r²SCAN+rVV10 run on bare Ru(0001), reaction [C4H7O]* + HfCp(NMe2)3 → NMe2* + [C4H7O]Hf(C5H5)(NMe2)2* (HfCp(NMe2)3 = (cyclopentadienyl)tris(dimethylamido)hafnium) at a full inhibitor layer of butanal (bound by butanal → C4H7O* + ½ H2; 3.8 per nm²), less one molecule per cell,, 1.57 nm² cell (remark: not checked against measurements; from a constrained structure, not a true saddle) finished: apparent activation energy relative to the separated reactants = -0.13 eV, barrier height measured from the adsorbed state = 0.83 eV
r²SCAN+rVV10 run on OH-terminated amorphous SiO2 (4.1 OH nm⁻²), reaction O-[C3H9Si]* + Ru(acac)3 → O-Ru(acac)2* + [C3H9Si]acac (Ru(acac)3 = tris(acetylacetonato)ruthenium) at a full inhibitor layer of (dimethylamino)trimethylsilane (bound by SiMe3(NMe2) + H* → SiC3H9* + C2H7N; 2.8 per nm²), supercell area of 1.45 nm² (remark: not checked against measurements; from a constrained structure, not a true saddle; one patch of a glass that a learned potential made; the slab has a lower form) finished: apparent activation energy relative to the separated reactants = 3.22 eV
r²SCAN+rVV10 run on clean W(110), reaction SiH3(NSi2H6) → SiH2(NSi2H6)* + H* at a full inhibitor layer of (dimethylamino)trimethylsilane (bound by SiMe3(NMe2) → SiC5H14N* + ½ H2; 2.0 per nm²), supercell area of 1.48 nm² (remark: not checked against measurements; the inhibitors move aside, over an unknown barrier) finished: apparent activation energy relative to the separated reactants = -2.92 eV, barrier height measured from the adsorbed state = 0.02 eV, change in transition-state energy due to the inhibitor (inhibited − uninhibited, most favorable site on each) = 4.00 eV, ΔE, separated reactants → adsorbed products = -3.26 eV
rev-vdW-DF2 on r²SCAN+rVV10 geometries run on organosilicate glass (SiCOH) with two methyl groups to three Si (modelled as Si27C18O45H54), reaction Si-CH3 + H2O → Si-OH + CH4 of one molecule with one Si-CH3 bond, at one 1.83 Å bond picked for a low transition state, with the attacked Si bonded to 3 O and 1 C, and the leaving C to 3 H and 1 Si at angles of 111°, 111° and 111° to the bond (remark: barely checked against measurements; the glass is a bond-switching model; probably about 0.2 eV too low, to judge by coupled cluster on molecules) finished: E(TS) − E(free molecule) − E(empty glass) = 1.57 eV, barrier height from the molecule's lowest-energy configuration adjacent to the bond = 1.86 eV
rev-vdW-DF2//r²SCAN+rVV10 run on clean Cu(111), reaction [C5H4N]* + RuCp2 → C5H5* + [C5H4N]Ru(C5H5)* (RuCp2 = bis(cyclopentadienyl)ruthenium) at a full inhibitor layer of pyridine (bound by pyridine → C5H4N* + ½ H2; 4.7 per nm²), supercell area of 1.48 nm² (remark: not checked against measurements; from a constrained structure, not a true saddle) finished: apparent activation energy relative to the separated reactants = 5.94 eV, barrier height measured from the adsorbed state = 6.46 eV
ωB97M-V//r²SCAN+rVV10 run on amorphous HfO2 with 6.7 OH per nm², reaction [C4H9N]H* + HfCp(NMe2)3 → [C4H9N]Hf(C5H5)(NMe2)2* + HNMe2 (HfCp(NMe2)3 = (cyclopentadienyl)tris(dimethylamido)hafnium) at a full inhibitor layer of butylamine (bound by BuNH2 + OH* → C4H10N* + H2O; 4.2 per nm²), 1.19 nm² cell (remark: not checked against measurements; a higher saddle may lie on the way; one patch of a glass that a learned potential made) finished: apparent activation energy relative to the separated reactants = 1.92 eV, barrier height measured from the adsorbed state = 2.91 eV
r²SCAN on r²SCAN+rVV10 geometries run on P-doped amorphous SiO2 (PSG) with eight Si atoms for every P atom (simulation cell Si32P4O74), reaction Si-O + HCl → Si-Cl + H-O of one molecule with one Si-O bond, attack at the Si of one SiO4 unit, 1.61 Å bond taken as typical, leaving O shared by 2 Si with a bridging angle of 158° (remark: barely checked against measurements; the glass is a bond-switching model; probably about 0.2 eV too low, to judge by coupled cluster on molecules) finished: E(TS) − E(free molecule) − E(empty glass) = 2.14 eV, barrier height from the molecule's lowest-energy configuration adjacent to the bond = 2.19 eV
ωB97M-V//r²SCAN+rVV10 run on amorphous Si3N4 film surface with NH2 and NH site densities of 4.3 and 4.3 nm⁻², respectively, reaction N-H* + Hf(MeCp)2Me2 → N-Hf(MeCp)2Me* + CH4 (Hf(MeCp)2Me2 = dimethylbis(methylcyclopentadienyl)hafnium) at a full inhibitor layer of acetylacetone (enol) (bound by Hacac + NH2* → C5H7O2* + NH3; 3.4 per nm²), less one molecule per cell,, supercell area of 1.16 nm² (remark: not checked against measurements; its edge-sharing tetrahedra may be unusually reactive; one patch of a glass that a learned potential made; the slab has a lower form) finished: apparent activation energy relative to the separated reactants = 1.53 eV, barrier height measured from the adsorbed state = 2.58 eV, change in transition-state energy due to the inhibitor (inhibited − uninhibited, most favorable site on each) = 1.34 eV, reaction energy from the separated reactants to the separated products = -0.43 eV
optB88-vdW//r²SCAN+rVV10 run on OH-terminated amorphous Al2O3 (7.2 OH nm⁻²), reaction O-H* + AlMe2(OiPr) → O-AlMe2* + iPrOH (AlMe2(OiPr) = isopropoxodimethylaluminium) at a full inhibitor layer of acetic acid (bound by AcOH + OH* → C2H3O2* + H2O; 5.4 per nm²), less one molecule per cell,, supercell area of 1.11 nm² (remark: not checked against measurements; one patch of a glass that a learned potential made; the reference layer relaxed to a lower form; the slab has a lower form) finished: apparent activation energy relative to the separated reactants = -0.04 eV, barrier height measured from the adsorbed state = 1.65 eV, change in transition-state energy due to the inhibitor (inhibited − uninhibited, most favorable site on each) = 2.37 eV, ΔE, separated reactants → adsorbed products = -0.82 eV, reaction energy from the separated reactants to the separated products = -0.57 eV
r²SCAN+rVV10 run on Si42C10O64 model of amorphous silicon oxycarbide containing 9 at.% carbon and no hydrogen, reaction Si-C + NH3 → Si-NH2 + H-C of one molecule with one Si-C bond, one typical bond, r(Si–C) = 1.89 Å, CN(attacked Si) = 3 O + 1 C, CN(leaving C) = 4 Si, θ at C = 107°, 114°, 117° relative to the bond (remark: barely checked against measurements; the glass is a bond-switching model; probably about 0.2 eV too low, to judge by coupled cluster on molecules) finished: E(TS) − E(free molecule) − E(empty glass) = 2.83 eV
rev-vdW-DF2//r²SCAN+rVV10 run on bare Mo(110), reaction Mo(CO)6 → Mo(CO)5* + CO* at a full inhibitor layer of benzotriazole (bound by benzotriazole → C6H5N3*; 2.0 per nm²), 1.54 nm² cell (remark: not checked against measurements; a higher saddle may lie on the way; from a constrained structure, not a true saddle; the inhibitors move aside, over an unknown barrier) finished: apparent activation energy relative to the separated reactants = -0.87 eV, change in transition-state energy due to the inhibitor (inhibited − uninhibited, most favorable site on each) = 3.76 eV
rev-vdW-DF2 on r²SCAN+rVV10 geometries run on hydrogenated amorphous silicon carbonitride (SiCN:H) with 39% H (modelled as Si36N22C28H54), reaction Si-N + H2O → Si-OH + H-N of one molecule with one Si-N bond, at one 1.75 Å bond picked for a low transition state, with the attacked Si bonded to 1 H and 3 N, and the leaving N to 3 Si at angles of 113° and 122° to the bond (remark: barely checked against measurements; the glass is a bond-switching model; probably about 0.2 eV too low, to judge by coupled cluster on molecules; the highest of 2 saddles) finished: E(TS) − E(free molecule) − E(empty glass) = 0.50 eV, barrier height from the molecule's lowest-energy configuration adjacent to the bond = 0.84 eV
r²SCAN on r²SCAN+rVV10 geometries run on hydrogenated amorphous silicon carbonitride (SiCN:H) with 21% H (modelled as Si46N32C26H28), reaction Si-C + HF → Si-F + H-C of one molecule with one Si-C bond, at one 1.91 Å bond picked as typical, with the attacked Si bonded to 2 N and 2 C, and the leaving C to 4 Si at angles of 98°, 118° and 137° to the bond (remark: barely checked against measurements; the glass is a bond-switching model; this glass's gap and easiest reactions may be those of defects; probably about 0.2 eV too low, to judge by coupled cluster on molecules) finished: E(TS) − E(free molecule) − E(empty glass) = 0.95 eV, barrier height from the molecule's lowest-energy configuration adjacent to the bond = 0.59 eV
r²SCAN+rVV10 run on bare (100) face of TiN, reaction Ru(dmbd)(CO)3 → Ru(dmbd)(CO)2* + CO* (Ru(dmbd)(CO)3 = tricarbonyl(2,3-dimethylbutadiene)ruthenium) at a full inhibitor layer of ethanol (bound by EtOH → C2H5O* + ½ H2; 6.7 per nm²), supercell area of 1.78 nm² (remark: not checked against measurements; an unconfirmed saddle) finished: apparent activation energy relative to the separated reactants = 1.57 eV, barrier height measured from the adsorbed state = 2.01 eV, change in transition-state energy due to the inhibitor (inhibited − uninhibited, most favorable site on each) = 2.56 eV
optB88-vdW//r²SCAN+rVV10 run on amorphous WO3 with 4.1 OH/nm² (model of the native oxide on W), reaction Hf(NMe2)4 → HfC8H24N4(H2)* (in which the surface's O-H bond parts, with what it took from the surface in brackets; Hf(NMe2)4 = tetrakis(dimethylamido)hafnium) at a full inhibitor layer of (dimethylamino)trimethylsilane (bound by SiMe3(NMe2) + H* → SiC3H9* + C2H7N; 2.7 per nm²), supercell area of 1.46 nm² (remark: not checked against measurements; a higher saddle may lie on the way; from a constrained structure, not a true saddle; one patch of a glass that a learned potential made) finished: apparent activation energy relative to the separated reactants = 2.10 eV, barrier height measured from the adsorbed state = 3.02 eV
rev-vdW-DF2 on r²SCAN+rVV10 geometries run on amorphous La2Si2O7, reaction Si-O + H2O → Si-OH + H-O of one molecule with one Si-O bond, lowest found in a search over such bonds (remark: barely checked against measurements; a learned potential made the glass; probably about 0.2 eV too low, to judge by coupled cluster on molecules; the search is unsure in glasses with a metal; the attacked bond doesn't fully break) finished: E(TS) − E(free molecule) − E(empty glass) = 0.14 eV